{"compound": "Sr2Zn4GaSn3", "space_group": "No. 115", "system": "bismuth substituting for tin (4-fold site), 1 in every 12 substituted", "method": "HSE12", "N(E) within ~0.4 eV of EF [states/eV per atom]": 0.182}